Task: estimate the r2SCAN result for an In atom (bonded to 5 O; 3.97 Å from the defect) at an O vacancy holding two H (charge +2; as one H on metal and a hydroxyl; the missing O was bonded to 2 In and 1 Ga; nearest metals Ga at 1.8 Å, In at 2.0 Å, In at 2.3 Å, In at 3.2 Å and In at 3.5 Å) in amorphous oxide with a metal composition of In:Ga:Zn = 10:1:1 (remark: not checked against measurements; a learned potential made the glass; without the cell's charged background, about 0.2 eV higher per unit of positive charge; with the core hole its sign may differ).
Answer: initial-state chemical shift of the In 1s binding energy from its mean in the defect-free film 0.14 eV and In 1s binding energy shift without final-state effects, relative to the same atom in the absence of the defect 0.09 eV